DFT results

| Formula | Space group | Method | Remark | K/G | Longitudinal acoustic velocity [km s⁻¹] | Transverse sound velocity [km s⁻¹] | Mean sound velocity v<sub>m</sub> [km s⁻¹] | Debye temperature [K] | Minimal lattice thermal conductivity (k<sub>min</sub>) [W m⁻¹ K⁻¹] |
|---|---|---|---|---|---|---|---|---|---|
| NbMoO4 | Cmmm | r²SCAN+U | - | 2.66 | 7.55 | 3.78 | 4.24 | 552 | 1.6 |
| Cr<sub>4</sub>AsP<sub>3</sub> | No. 25 | r²SCAN | metallic, and in good metals electrons carry most of the heat | 1.49 | 6.24 | 3.71 | 4.11 | 496 | 1.2 |